Calculated properties

Crystal	Case	Method	Remark	Result
monoclinic HfO<sub>2</sub>	hafnium-site silicon neighboring hafnium-site tin, charge +1, spin 1/2, about C1 symmetry, nucleus: O with 1 Si at 1.67 Å and 2 Hf at 2.21 to 2.76 Å, 2.14 Å from the atom with the most spin	hybrid DFT (HSE06)	-	site-projected net spin of p character (PAW sphere) 0.288 electrons
one-third dissociated H<sub>2</sub>S monolayer on zinc-blende ZnS(110) (one molecule per surface Zn, fragments SH and H)	band of the bend of SH bonded to Si and Zn (the lower in wavenumber of 2 such; one mode per cell) at the reacting site after the step S-H* + SiMe3(NMe2) → S-SiMe3* + HNMe2, 1.2 nm² cell	rev-vdW-DF2	the product may have lower forms	ω<sub>harm</sub> 456 cm^-1